DFT results

According to r2SCAN on r2SCAN+rVV10 geometries, intact adsorbed Pt(MeCp)Me3 on clean Ru(0001) (coverage 0.99 per nm²) (remark: partly dissociated, with a bond stretched by over 18%; at best metastable, as a reacted form is lower) has a work function with the adsorbate of 3.66 eV.
According to r2SCAN on r2SCAN+rVV10 geometries, intact adsorbed NH2 on RuAl(110) (clean surface) (coverage 1.00 per nm²) has a work function with the adsorbate of 4.35 eV.
According to r2SCAN on r2SCAN+rVV10 geometries, intact adsorbed pyridine on O-covered Mo(110) (0.50 ML, threefold sites, 2×1) (coverage 0.89 per nm²) has a work function with the adsorbate of 3.83 eV.
According to r2SCAN on r2SCAN+rVV10 geometries, adsorbed atomic Br on clean Ir(111) (coverage 0.98 per nm²) has a work function with the adsorbate of 5.29 eV.